First-principles data

compound, symmetry, system, method, remark, a_iso(⁹¹Zr) [MHz]
m-zirconium dioxide, -, "Ru on the Zr site, charge -3, spin 1/2, about C1 symmetry, nucleus: Zr with 7 O at 2.01 to 2.30 Å and 1 Ru at 2.79 Å, 2.79 Å from the atom with the most spin", PBEsol on HSE06 geometries, hardly checked against measurements for such a metal; this charge is never the stable one; the isotropic part is numerically unsure by about 3 MHz; the isotropic part lacks core polarization, 1.65
zircon (ZrSiO4), -, "P on the Si site, charge 0, spin 1/2, about Cs symmetry, nucleus: Zr with 8 O at 2.19 to 2.33 Å, with the most spin", PBEsol on HSE06 geometries, "hardly checked against measurements for such a metal; this charge is never the stable one; not a gapped ground state in this method; much of the isotropic part may be the PAW potential's error; the isotropic part is numerically unsure by about 3 MHz; the orbital term is left out, and may be large; the isotropic part lacks core polarization", 83.2
hexagonal lanthana, P-3m1, "F on the O site adjacent to Zr on the La site, charge +1, spin 1/2, on the O site with 6 La at a mean 2.73 Å, about C1 symmetry, nucleus: Zr with 5 O at 2.06 to 2.16 Å, part of the defect and with the most spin", r²SCAN on HSE06 geometries, "hardly checked against measurements for such a metal; much of the isotropic part may be the PAW potential's error; the isotropic part is numerically unsure by about 3 MHz; the orbital term is left out, and may be large; the isotropic part lacks core polarization; in a test radical the isotropic part was over 25% off the all-electron value", -51.5
HfZrO4, Pc, "La on Hf's site next to Sc on Hf's site, polar orthorhombic phase, Hf and Zr in alternate (001) planes, charge -1, spin 1/2, about C1 symmetry, nucleus: Zr with 7 O at 2.03 to 2.30 Å, 3.96 Å from the atom with the most spin", PBEsol on HSE06 geometries, this charge is never the stable one; the isotropic part is numerically unsure by about 3 MHz; the isotropic part lacks core polarization, -16.2
cubic diamond (carbon), -, "substitutional Zr dopant, charge -1, spin 1/2, about D2d symmetry, nucleus: Zr with 12 C at 1.93 to 2.60 Å, part of the defect and with the most spin", r²SCAN on HSE06 geometries, "hardly checked against measurements for such a metal; much of the isotropic part may be the PAW potential's error; the isotropic part is numerically unsure by about 3 MHz; the orbital term is left out, and may be large; the isotropic part lacks core polarization; in a test radical the isotropic part was over 25% off the all-electron value", -0.27
orthorhombic hafnia (HfO2), Pca21, "Y on the Hf site adjacent to Zr on the Hf site, charge +1, spin 1, about C1 symmetry, nucleus: Zr with 7 O at 2.03 to 2.26 Å, part of the defect, 4.37 Å from the atom with the most spin", DFT-HSE06, the isotropic part is numerically unsure by about 3 MHz; the electron may be partly the host's own; the isotropic part lacks core polarization, -0.06